First-principles data

When the intermediate of the aqueous HF reaction breaking the Si-N linkage in the SiN_x cluster model Si(OH)$_3$-NH$_2$ (1 further explicit water, etchant at 1 mol/L, associative path; at this point: adduct) is calculated with B3LYP-D4/C-PCM, the Si-N distance (bond to the leaving group) is 1.951 Å, the Si-F distance (new bond) is 1.708 Å and the angle between the new bond and the bond to the leaving group is 180 degrees.